{"compound": "BiAgTe2", "space_group": "I-42d", "method": "SCAN", "remark": "doubtful: it includes the strain energy of another functional's geometry", "E_form [eV atom⁻¹]": 0.00}